Computed values

In experiments on ZnAs2 (monoclinic, P21/c), the hole mass is 2.45 m_e. According to r2SCAN, ZnAs2 (zinc diarsenide) (P4_32_12) has a hole mass (in the ab plane) of 0.69 m_e and a hole mass (along c) of 0.34 m_e.
According to r2SCAN+rVV10, Cs2Se5 (C2/m) has a hole mass (at 3° from c) of 0.49 m_e, a hole mass (along b) of 0.68 m_e and a hole mass (at 3° from the normal to the bc plane) of 1.2 m_e.
According to r2SCAN+rVV10, K10O3I4 (I4/mmm) has a hole mass (in the ab plane) of 1.4 m_e.
At the r2SCAN level, Pr3Si2S8I (C2/c) shows a hole mass (at 15° from the normal to the bc plane) of 0.68 m_e, a hole mass (at 15° from c) of 2.9 m_e and a hole mass (along b) of 3.2 m_e.
At the r2SCAN level, ZnSr3Sb2O9 (P-3m1) shows a hole mass (in the ab plane) of 1.4 m_e and a hole mass (along c) of 4.8 m_e.
At the r2SCAN+rVV10 level, C4H4ClNOS (P21/c) shows a hole mass (along c) of 4.5 m_e and a hole mass (along b) of 6.0 m_e.
According to r2SCAN, Pb2SiO4 (dilead silicate) (P-1) has a hole mass (at 15° from [111]) of 0.97 m_e, a hole mass (at 12° from [01−1]) of 3.0 m_e and a hole mass (at 16° from [1−10]) of 3.1 m_e.
According to r2SCAN+rVV10, AlSeI (Pca2_1) has a hole mass (along c) of 1.7 m_e, a hole mass (along a) of 2.9 m_e and a hole mass (along b) of 4.8 m_e.
At the r2SCAN+rVV10 level, PaOCl (C2/m) shows a hole mass (along a) of 7.7 m_e and a hole mass (along b) of 21 m_e.
At the r2SCAN+rVV10 level, Cs2Tl2MgBr6 (C2/m) shows a hole mass (along c) of 1.0 m_e, a hole mass (along b) of 1.2 m_e and a hole mass (normal to the bc plane) of 3.4 m_e.
At the r2SCAN level, AlNaCs2H6 (R-3m) shows a hole mass (in the ab plane) of 2.0 m_e and a hole mass (along c) of 1.7 m_e.
According to r2SCAN+U+rVV10, TiAl2Br8 (C2/c) has a hole mass (along b) of 10 m_e.
At the r2SCAN+rVV10 level, YPb2TlCl8 (P2/m) shows a hole mass (along b) of 0.66 m_e, a hole mass (at 7° from [10−1]) of 2.9 m_e and a hole mass (at 8° from [101]) of 3.6 m_e.
At the r2SCAN+rVV10 level, CoH4C6O3 (P-1) shows a hole mass (at 14° from [011]) of 8.6 m_e and a hole mass (at 25° from a) of 44 m_e.
At the r2SCAN+rVV10 level, C30H24CoN4O8 (P-1) shows a hole mass (along [011]) of 6.0 m_e.
At the r2SCAN level, ZnKBP2O8 (C2/c) shows a hole mass (along c) of 4.8 m_e and a hole mass (along b) of 7.1 m_e.
According to r2SCAN+rVV10, TcTlHBr6 (P1) has a hole mass (at 19° from the normal to the ac plane) of 3.1 m_e, a hole mass (at 15° from c) of 8.1 m_e and a hole mass (at 15° from a) of 18 m_e.
At the r2SCAN+rVV10 level, C12H8ClFN4O7 (P-1) shows a hole mass (along a) of 3.1 m_e and a hole mass (at 4° from the normal to the ac plane) of 30 m_e.
At the r2SCAN level, Pu3FeK2O12 (C2/m) shows a hole mass (at 15° from [101]) of 3.0 m_e, a hole mass (along b) of 6.7 m_e and a hole mass (at 17° from [10−1]) of 8.4 m_e.
At the r2SCAN+rVV10 level, Li2Fr2P2S6 (C2/m) shows a hole mass (along b) of 0.89 m_e, a hole mass (at 4° from the normal to the ab plane) of 2.3 m_e and a hole mass (at 4° from a) of 25 m_e.
At the r2SCAN+rVV10 level, CaCuScTe3 (Pnma) shows a hole mass (along b) of 0.20 m_e, a hole mass (along c) of 1.1 m_e and a hole mass (along a) of 2.3 m_e.
At the r2SCAN+rVV10 level, Pa2BrCl8 (C2/m) shows a hole mass (along c) of 6.8 m_e and a hole mass (normal to the bc plane) of 46 m_e.
According to r2SCAN+U, Mo2P3O12 (P1) has a hole mass (at 19° from the normal to the ab plane) of 3.3 m_e, a hole mass (at 10° from a) of 4.0 m_e and a hole mass (at 20° from [011]) of 22 m_e.
According to r2SCAN+rVV10, LiCs2GeCl5 (Cmc2_1) has a hole mass (along a) of 1.9 m_e, a hole mass (along c) of 3.2 m_e and a hole mass (along b) of 29 m_e.